When the iron nickel oxide FeNiO₂ (C2/m) (uniaxially strained by -2.25% along [010], zero transverse strain) is calculated with DFT-PBEsol, the largest spin moment on one atom is 3.263 μB, the energy relative to the unstrained cell is 3.691 meV/atom and the uniaxial stress, positive in tension is -5.894 GPa.

We ran DFT-HSE06 on FeSbO4 (F222) and found that its largest spin moment on one atom is 4.010 μB.

When gurimite (V₂Ba₃O₈) is calculated with PBE+U, the largest spin moment on one atom is 0.000 μB.

When RbVRe2O8 (P-3m1) is calculated with DFT-r2SCAN, the largest spin moment on one atom is 2.300 μB.